- D019 PtCo$_3$: DFT (PBEsol) DOS near E$_F$ (about ±0.4 eV) 0.839 states/eV per atom, spin polarization around the Fermi energy -50.61 %, highest spin magnetic moment among all atomic sites 1.797 Bohr magnetons